{"compound": "InHg2AgTe4", "space_group": "I-42m, no. 121", "method": "r2SCAN+rVV10", "density [g/cm³]": 6.89, "energy above competing phases [meV/atom]": 0, "cohesive energy [eV/atom]": 2.39}
{"compound": "NbZr3Se8", "space_group": "R-3m, no. 166", "method": "DFT-r2SCAN", "density [g/cm³]": 5.19, "energy above competing phases [meV/atom]": 46, "cohesive energy [eV/atom]": 5.03, "states at Fermi level [per eV per atom]": 0.24}
{"compound": "Ni13Y3B2", "space_group": "P6/mmm, no. 191", "method": "DFT-r2SCAN", "density [g/cm³]": 7.74, "energy above competing phases [meV/atom]": 2, "cohesive energy [eV/atom]": 5.14, "states at Fermi level [per eV per atom]": 0.51}
{"compound": "2H-TaS2", "method": "r2SCAN+rVV10", "density [g/cm³]": 6.96, "energy above competing phases [meV/atom]": -12, "states at Fermi level [per eV per atom]": 0.56, "expt.": "density 6.86 g/cm³ (hexagonal)"}
{"compound": "La6P2Se3S", "space_group": "C2/m", "method": "DFT-r2SCAN", "density [g/cm³]": 5.79, "energy above competing phases [meV/atom]": 2, "cohesive energy [eV/atom]": 5.61, "states at Fermi level [per eV per atom]": 0.41}
{"compound": "InSnTe", "space_group": "R-3m", "method": "DFT-r2SCAN", "density [g/cm³]": 5.39, "energy above competing phases [meV/atom]": 14, "cohesive energy [eV/atom]": 2.95}
{"compound": "TlAs3O8", "space_group": "P-3, no. 147", "method": "DFT-r2SCAN", "density [g/cm³]": 5.26, "energy above competing phases [meV/atom]": 13, "cohesive energy [eV/atom]": 4.01}
{"compound": "LaAsS", "space_group": "Pnma", "method": "r2SCAN+rVV10", "density [g/cm³]": 5.68, "energy above competing phases [meV/atom]": -103, "cohesive energy [eV/atom]": 5.39}
{"compound": "PdNi4Hf", "space_group": "F-43m, no. 216", "method": "DFT-PBEsol", "density [g/cm³]": 11.61, "energy above competing phases [meV/atom]": -29, "states at Fermi level [per eV per atom]": 1.14}
{"compound": "Ga8Pd16RhZr7", "space_group": "Fm-3m, no. 225", "system": "no spin", "method": "DFT-r2SCAN", "density [g/cm³]": 9.60, "cohesive energy [eV/atom]": 4.85, "states at Fermi level [per eV per atom]": 0.694}
{"compound": "MgCu2SiTe4", "space_group": "I-4, no. 82", "method": "r2SCAN+rVV10", "density [g/cm³]": 5.22, "energy above competing phases [meV/atom]": 39, "cohesive energy [eV/atom]": 3.42}
{"compound": "SnGaSrH", "space_group": "P3m1, no. 156", "method": "r2SCAN+rVV10", "density [g/cm³]": 5.30, "energy above competing phases [meV/atom]": -10, "cohesive energy [eV/atom]": 3.27}